Q: What does r2SCAN give for Bi<sub>4</sub>Cd<sub>3</sub>SrK<sub>4</sub> (I-42m)?
A: The elastic Debye temperature is 141.1 K.

Task: estimate the PET-OMat-S (machine-learned potential) result for Tl4SSe (C2/m).
Answer: bulk modulus 10 GPa

Task: estimate the r2SCAN result for Be<sub>2</sub>Si<sub>2</sub>P<sub>3</sub>As (C2).
Answer: lattice constant a 11.52 Å, lattice constant b 5.167 Å and lattice constant c 5.173 Å

Q: What does PBEsol give for the scandium(III) telluride (0 1 0) surface (P2<sub>1</sub>/m) (d<sub>slab</sub> = 4.1 Å)?
A: The surface energy is 0.47 J/m2.

Q: What does LDA give for the (100) surface of Ti8ZnSb2 (C2/m) (13.5 Å film)?
A: The density of states within about 0.2 eV of the Fermi level is 1.308 states/eV per atom.

Task: estimate the v2-sregTM result for niobium-site vanadium in cubic Laves phase Cr<sub>2</sub>Nb (1/8 substitution).
Answer: density of states within about 0.4 eV of the Fermi level 1.117 states/eV per atom

Task: estimate the r2SCAN result for a neutral titanium vacancy (V<sub>Ti</sub>) (8-fold site) in Ti<sub>5</sub>P<sub>3</sub> (P6<sub>3</sub>/mcm) (32-atom simulation cell, P-rich chemical potentials).
Answer: defect formation energy -0.36 eV

Task: estimate the PBEsol result for KBaSb (F-43m).
Answer: mean electron mass 0.23 m_e

Task: estimate the SCAN result for Ni substituting for Si in tetragonal SiS2 (I-42d) (1 in 8).
Answer: net spin moment of the cell 2 μB and largest spin moment on one atom 0.984 μB

Q: What does optPBE-vdW give for a neutral gold vacancy (V<sub>Au</sub>) (site 4 of 5) in ZnCu<sub>3</sub>Au<sub>12</sub> (P4/mmm) (32-atom host supercell, chemical potentials taken from the elemental phases) (remark: doubtful: it includes the strain energy of another functional's geometry)?
A: The defect formation energy is 0.32 eV.

Q: What does HSE06 give for neutral antisite palladium on the copper sublattice (Pd<sub>Cu</sub>) (site 3 of 7) in Cu<sub>13</sub>Pd<sub>3</sub> (Amm2) (32 atoms/cell)?
A: The density of states within about 0.4 eV of the Fermi level is 0.228 states/eV per atom.

Q: What does vdW-DF3-opt1 give for the Ta<sub>3</sub>Zr<sub>2</sub>Si<sub>4</sub> (0 1 0) surface (P2<sub>1</sub>/c) (d<sub>slab</sub> = 13.6 Å)?
A: The work function is 3.89 eV.

Task: estimate the PBEsol result for the (100) surface of SrMnGe (P4/nmm) (9.9 Å film).
Answer: density of states within about 0.2 eV of the Fermi level 0.655 states/eV per atom, spin polarisation near the Fermi level -19.07 % and largest spin moment on one atom 2.509 μB

Task: estimate the PBEsol result for a (110)-oriented film of RhMnHf<sub>2</sub> (around 9 angstroms thick, outermost manganese swapped out for iridium).
Answer: mean distance to the nearest neighbour 2.698 Å, height between the outermost atoms 6.914 Å and distance from a replaced site to the nearest atom of the rest of the film 2.663 Å

Task: estimate the HSE06 result for InAl3P2As2 (R3m).
Answer: calculated band gap 1.97 eV

Task: estimate the MS-PBEl result for the Ga<sub>3</sub>In<sub>2</sub>P<sub>4</sub>As (0 1 0) surface (Cm) (d<sub>slab</sub> = 8.0 Å).
Answer: electron affinity 3.80 eV

Q: What does rVV10 give for a 2D slab of CrInS<sub>3</sub> (Cmc2<sub>1</sub>) (1-layer-thick film)?
A: The net moment is 0.60 μB/atom.

Task: estimate the r2SCAN+D3(BJ) result for the (001) surface of Sr5Se4Te (I4/m) (12.6 Å film).
Answer: ionization energy 4.73 eV

Q: What does PBEsol give for vanadium-site molybdenum (Mo<sub>V</sub>) (site 2 of 2) in V<sub>4</sub>NbB<sub>6</sub> (Cmmm) (1/16 substitution)?
A: The substitution energy is 0.57 eV.

Task: estimate the HSE06 result for a neutral phosphorus vacancy (V<sub>P</sub>) (site 1 of 2) in Au<sub>2</sub>K<sub>3</sub>RbP<sub>2</sub> (Pm) (32-atom host supercell, chemical potentials taken from the elemental phases) (remark: doubtful: it includes the strain energy of another functional's geometry).
Answer: defect formation energy 2.97 eV

Q: What does HSE06 give for a neutral titanium vacancy (V<sub>Ti</sub>) (site 2 of 5) in Ga<sub>3</sub>ZnTi<sub>12</sub> (P4/mmm) (32-atom host supercell, chemical potentials taken from the elemental phases) (remark: doubtful: it includes the strain energy of another functional's geometry)?
A: The defect formation energy is 1.75 eV.

Task: estimate the HSE06 result for In<sub>8</sub>P<sub>5</sub>Sb<sub>3</sub> (Pm).
Answer: calculated gap between filled and empty levels 0.049 eV

Task: estimate the r2SCAN result for a neutral Ge vacancy in Sr3NiAl3Ge2 (P31m) (27-atom cell).
Answer: mean outward shift of the defect site's first shell of neighbours 0.022 Å and largest shift of a host atom 0.278 Å

Q: What does vdW-DF3-opt2 give for Sn<sub>4</sub>TaSe<sub>10</sub> (P-3m1) (remark: doubtful: the cell's symmetry or starting geometry may have kept it from a lower structure)?
A: The density of states within about 0.4 eV of the Fermi level is 0.209 states/eV per atom.

Q: What does PET-OMat-S (machine-learned potential) give for AlGa<sub>5</sub>PNAs<sub>4</sub> (Cm)?
A: The longitudinal speed of sound in a polycrystal is 5.169 km/s, the transverse speed of sound in a polycrystal is 3.012 km/s and the elastic Debye temperature is 361.4 K.

Q: What does PBEsol give for the ferrous sulfate (1 0 0) surface (Pmn2<sub>1</sub>) (d<sub>slab</sub> = 11.9 Å) (remark: not the ground state; doubtful: the result may have an error that comes from the set-up or the analysis)?
A: The largest spin moment on one atom is 3.434 μB.

Q: What does r2SCAN+D3(BJ)-ATM give for a sheet of Sn2S3Se?
A: The calculated widest gap near the Fermi level is 1.599 eV and the calculated gap between filled and empty levels is 1.599 eV.

Task: estimate the r2SCAN result for the beta-iron monoboride (0 0 1) surface (d<sub>slab</sub> = 5.9 Å) (remark: doubtful: it includes the strain energy of another functional's geometry).
Answer: surface energy 2.42 J/m2

Task: estimate the r2SCAN result for the (100) surface of SrPd2P4 (I4/mmm) (10.3 Å film).
Answer: work function 4.46 eV

Q: What does r2SCAN-L give for Pd<sub>6</sub>Ti<sub>2</sub>HfMg<sub>3</sub> (Cmmm)?
A: The calculated band gap is 0.00 eV.

Q: What does PBEsol give for YSc3Al2N6 (Cm)?
A: The bulk modulus is 207 GPa.

Task: estimate the r2SCAN+SOC result for a neutral vanadium vacancy (Vac<sub>V</sub>) (6-fold site) in TaVC<sub>2</sub> (P3) (36-atom host supercell, chemical potentials taken from the elemental phases) (remark: doubtful: it includes the strain energy of another functional's geometry).
Answer: defect formation energy 5.62 eV